DFT results

With RPBE//rev-vdW-DF2, we obtain for an adlayer of CN on Mo(111) (1.2 nm² cell) (remark: the surface itself rearranges) a Ē_f per adsorbate (θ = 11.6 nm⁻², zero of energy: CH4(g), NH3(g), H2(g)) of 2.25 eV and a Ē_f per adsorbate (θ = 15.0 nm⁻², zero of energy: CH4(g), NH3(g), H2(g)) of 2.61 eV. With optB88-vdW//rev-vdW-DF2, we obtain for an adlayer of dmpd on Ru(10-15) (1.35 nm² cell, dmpd: 2,4-dimethylpentadienyl) (remark: not checked against measurements) an average formation energy per adsorbate with respect to CH4 and H2 gases, 0.7 adsorbates/nm² of 3.18 eV, an average formation energy per adsorbate with respect to CH4 and H2 gases, 1.5 adsorbates/nm² of 3.38 eV, an average formation energy per adsorbate with respect to CH4 and H2 gases, 2.2 adsorbates/nm² of 4.29 eV and an average formation energy per adsorbate with respect to CH4 and H2 gases, 3.0 adsorbates/nm² of 4.82 eV. Calculations on an adlayer of MoCp on Mo/Si-terminated tetragonal MoSi2(110) (1.61 nm² cell) with optB88-vdW//rev-vdW-DF2 (remark: not checked against measurements) yield an adsorbate formation energy averaged over the layer, 0.6 nm⁻², with chemical potentials set by Mo(s), CH4(g) and H2(g) of 4.94 eV, an adsorbate formation energy averaged over the layer, 1.9 nm⁻², with chemical potentials set by Mo(s), CH4(g) and H2(g) of 4.62 eV, an adsorbate formation energy averaged over the layer, 2.5 nm⁻², with chemical potentials set by Mo(s), CH4(g) and H2(g) of 4.75 eV, an adsorbate formation energy averaged over the layer, 3.7 nm⁻², with chemical potentials set by Mo(s), CH4(g) and H2(g) of 4.91 eV and an adsorbate formation energy averaged over the layer, 4.3 nm⁻², with chemical potentials set by Mo(s), CH4(g) and H2(g) of 5.01 eV.